Calculated properties

## Pt3NiLa4Si4 (space group C2)
r2SCAN results
energy of formation: -1.1 eV per atom

## NbTi2Si2 (space group P4/mbm), -1.5% uniaxial strain parallel to [110]
r2SCAN results
remark: without LO-TO splitting
top optical phonon: 481 cm⁻¹

## HgMgS2 (space group P3m1), +2.25% uniaxial strain parallel to [1-100]
PBEsol results
energy relative to the unstrained cell: 1.790 meV/atom
uniaxial stress, positive in tension: 1.099 GPa

## tetragonal barium dioxide (space group I4/mmm), uniaxially strained by +1.5% along [001], zero transverse strain
PBEsol results
energy relative to the unstrained cell: 1.513 meV/atom
uniaxial stress, positive in tension: 1.927 GPa

## Au2HfSr (space group P4/mmm)
LDA results
volume: 21 Å³ per atom

## Au4Ca4AsP3 (space group Fmm2)
HSE06 results
density of states within about 0.4 eV of the Fermi level: 0.168 states/eV per atom
energy of mixing from CaAuAs and CaAuP in the P-6m2 structure: 0.385 meV/atom

## Ba2Au3Si (space group Pmm2)
PBEsol results
lowest optical phonon at the zone centre (negative if imaginary): 51.34 cm⁻¹
electron-phonon coupling constant λ: 0.600
electrons' mean free path at 300 K: 4.101 nm

## LaSeBr (space group P4/nmm)
rVV10 results
computed band gap: 0.9 eV

## SnHf5Se12 (space group F222)
r2SCAN results
remark: doubtful: the cell and its end members may not have kept one structure
energy of mixing from SnSe2 and HfSe2 in the Fdd2 structure: 35.12 meV/atom

## SrLaPd4As4 (space group Cmmm)
PET-OMAD-S (machine-learned potential) results
bulk modulus: 97 GPa

## rock-salt titanium(IV) carbide, +0.5% uniaxial strain parallel to [110]
r2SCAN results
density: 4.893 g/cm³
mean distance to the nearest neighbour: 2.162 Å
shortest distance from Ti to its first shell of neighbours: 2.162 Å
longest distance from Ti to its first shell of neighbours: 2.168 Å
mean transverse strain: -0.109 %
experimental value: unstrained TiC (cubic, Fm-3m): density 4.9 g/cm³

## TiHf2O6 (space group C2/m)
r²SCAN+D3(BJ)-ATM results
remark: doubtful: it includes the strain energy of another functional's geometry
energy of mixing from HfO2 and TiO2 in the C2/m structure: 11.74 meV/atom

## CuAg2W (space group P4/mmm)
PBEsol results
computed band gap: 0.0 eV

## Cu5Co4 (space group I4/mmm)
HSE06 results
computed band gap: 0.0 eV

## CuNi4Ta (space group F-43m)
r²SCAN+SOC results
density of states within about 0.2 eV of the Fermi level: 0.649 states/eV per atom

## Te3SeO8 (space group C2), at 8 GPa
HSE06 results
lattice constant a: 6.460 Å
lattice constant b: 6.579 Å
lattice constant c: 7.310 Å
density: 6.308 g/cm³
mean distance to the nearest neighbour: 1.832 Å
shortest distance from Se to its first shell of neighbours: 1.683 Å